DFT results

Within DFT (r2SCAN), Hg1 Pd3 Sn8 in Pm-3m, No. 221 is found to have a cell volume per atom of 24.2 Å^3/atom.
Within DFT (r2SCAN), Cd1 La4 Pb1 in P-6m2, No. 187 is found to have a max. atomic moment of 0.32 Bohr magnetons, a net magnetization of 0.11 T, an absolute spin polarisation at the Fermi level of 53 % and an energy of the lowest non-ferromagnetic order relative to the ferromagnetic state of 14 meV per magnetic atom.
Within r2SCAN+rVV10, C2 Li2 O6 Zn1 in P-1, No. 2 is found to have a cell volume per atom of 9.2 Å^3/atom.
Within DFT (r2SCAN), Cs2 Sn4 Sr1 in Cmcm, No. 63 is found to have a formation energy of -0.38 eV/atom.
Ba1 Ge1 Ni2 P1 in Pnma, No. 62 (nonmagnetic calculation) was studied in r2SCAN+rVV10, where its cell volume per atom equals 19.3 Å^3/atom.
Within PBEsol+U+V, Cr1 O6 Os1 Sr2 in R-3, No. 148 (element: Os) is found to have an average U value from linear response theory of 4.24 eV, a mean linear-response V (metal–ligand) of 1.22 eV and a d character of the VBM (PBEsol+U+V) of 32 %.
Within DFT (r2SCAN), H6 Na1 Rh2 in Fm-3m, No. 225 is found to have a net magnetic moment μ of 0.00 μB per atom.
Within DFT (r2SCAN), Ba1 O7 Sr2 Ti2 in I4/mmm, No. 139 (nonmagnetic calculation) is found to have a ρ of 5.41 g/cm3 and a cohesive energy of 6.28 eV/atom.
Within DFT (r2SCAN), Al1 Be2 Na1 O4 in P-3m1, No. 164 is found to have a net magnetic moment μ of 0.00 μB per atom.
Within DFT (r2SCAN), Li2 Np1 Se3 in Cmmm, No. 65 is found to have a calculated VBM–CBM gap of 0.70 eV.
Within DFT (r2SCAN), hcp germanium in P63/mmc, No. 194 is found to have a net magnetic moment μ of 0.00 μB per atom.
Within DFT (PBE), Ca1 Ge1 Zn1 in P63/mmc, No. 194 is found to have a formation energy of -0.54 eV/atom.
Ir3 Lu1 in P63/mmc, No. 194 was studied in DFT (PBE), where its formation energy equals -0.41 eV/atom.
Within RPBE against the same mixture, Cu1 Nd1 O2 in R-3m, No. 166 (compare: mixture) is found to have a ΔE_RPBE vs. competing-phase mixture of -47 meV per atom.
Ba1 Cr3 S3 in P63/m, No. 176 was studied in DFT (r2SCAN), where its formation energy equals -1.13 eV/atom.
K2NaInAs2 in Ibam was studied in HSEsol, where its calculated smallest direct gap equals 1.35 eV, its ρ equals 3.54 g/cm3 and its energy above the convex hull of competing phases equals 6 meV per atom. As measured, K2NaInAs2 (orthorhombic) has a density of 3.461 g/cm³ (calculated from X-ray cell).